Calculated properties

| Compound | Space group | System | Method | Lowest Γ-point phonon frequency excluding acoustic modes (imaginary reported as negative) [cm⁻¹] |
|---|---|---|---|---|
| rhombohedral Mg2 S1 Se1 | R3̄m | +1% biaxial strain in (0001), no Poisson relaxation | PET-OMAD-S+D3(BJ) (machine-learned potential) | 138.2 |
| tetragonal Ba2 Pt1 Se1 | P4/mmm | - | PET-MAD-S 1.6+D3(BJ) (machine-learned potential) | 41.58 |